DFT results

formula  system  functional  remark  result
wurtzite beryllia  In_Be center, [defect] = 1×10²⁰ cm⁻³, q = -1, ignoring scattering from mobile carriers  PBEsol (partly with r2SCAN force constants) + T-matrix and Boltzmann transport  the same calculation in r2SCAN missed its lab check on dopants that give free carriers; the defect's scattering is probably a little low; from a small supercell, whose images affect the defect strongly  mean inverse phonon lifetime at 3 THz from defect-induced force-constant changes alone 4.0 ns⁻¹; mean inverse phonon lifetime at 4 THz from defect-induced force-constant changes alone 18 ns⁻¹; mean inverse phonon lifetime at 6 THz from defect-induced force-constant changes alone 260 ns⁻¹; mean inverse phonon lifetime at 8 THz from defect-induced force-constant changes alone 190 ns⁻¹; mean inverse phonon lifetime at 12 THz from defect-induced force-constant changes alone 180 ns⁻¹; mean inverse phonon lifetime at 16 THz from defect-induced force-constant changes alone 210 ns⁻¹
F2 on unpassivated, bare Co(0001)  coverage 1.19 per nm², reacted: split into 2 × F (on Co), 1 F-F bond opened  r2SCAN+rVV10  -  Σq_Bader over the original adsorbate atoms -1.42 e; ΔΦ 0.23 eV; adsorbate magnetic moment, Hirshfeld spin analysis, magnitude 0.22 μB